Computed values

Q: What does ωB97M-V//ωB97X-D3(BJ) give for an intermediate of the gas-phase ligand exchange Ga(C2H5)2F + Zn(C2H5)2 → Ga(C2H5)3 + Zn(C2H5)F (singlet, with both the old and the new bonds) (remark: not checked against measurements)?
A: The enthalpy minus the summed enthalpies of the isolated reactants, all at 298 K is -69.1 kJ mol⁻¹.

Task: estimate the LAK ΔSCF on r2SCAN geometries result for a Zn atom (neighbours O at 1.91, 1.98 and 2.05 Å; H at 1.62 Å; nearest metal Zn at 2.76 Å; 1.62 Å from the defect) at an O vacancy with one H 2.6 Å away (charge -1; as H on metal; the missing O was bonded to 2 In and 2 Zn; the metals nearest to the vacant site are In at 1.6 Å, In at 2.0 Å, Zn at 2.2 Å, Zn at 2.3 Å and Ga at 3.4 Å) in low-density a-InGaZnO4 model with ρ = 5.24 g·cm⁻³ (remark: not checked against measurements; a learned potential made the glass; metals trap two of the electrons, and in HSE06 such forms are almost never as stable as charge +1; without the cell's charged background, about 0.2 eV higher per unit of positive charge).
Answer: Zn 2p core-level shift (CLS) from the mean Zn binding energy in the pristine film -0.24 eV

Q: What does PBE0-D3(BJ)/SMD//B3LYP-D4 give for the aqueous cleavage of the Si-Si bond of SiF3-SiH2BH3⁻ (a cluster model of boron-doped silicon) by HF (3 further explicit waters, etchant at 1 mol/L) (remark: this method missed its lab check)?
A: The Gibbs free energy of the reactant complex relative to the separated reactants at 25 °C is 25.4 kJ mol⁻¹ and the Gibbs free energy of the product complex relative to the separated reactants at 25 °C is -70.4 kJ mol⁻¹.

Task: estimate the HSE result for an O atom (bonded to 1 H at 0.97 Å, 1 Si at 1.67 Å and 1 Zn at 2.05 Å; bonded to the added H; at the interface) at interstitial H (charge +1; 0.6 Å into the amorphous SiO2 from the interface) in a stack of SiO2 on InGaZnO4 (both amorphous) (remark: one small model of the interface).
Answer: IAO partial charge on O in the ground state -0.89 e